DFT results

Hf2B3C (Imm2, no. 44), lattice parameters set to Y2B3C values by GGA-PBEsol => lowest optical phonon at the zone centre (negative if imaginary) 67.36 cm⁻¹
ordered Sc2Hf0.5Ti0.5In3 (I4/mmm, no. 139), biaxial ε∥ = +1.5%, (001) plane by GGA-PBEsol => lowest optical phonon at the zone centre (negative if imaginary) 68.13 cm⁻¹
Rb2AuCuTe2 (P-6m2, no. 187) by r2SCAN meta-GGA => lowest optical phonon at the zone centre (negative if imaginary) 28.17 cm⁻¹
MgLu2O4 (Imma) by r2SCAN meta-GGA => lowest optical phonon at the zone centre (negative if imaginary) 87.30 cm⁻¹, mean lattice thermal conductivity at 300 K 9.382 W/(m K), mean lattice thermal conductivity at 300 K with a single isotope of each element 9.397 W/(m K)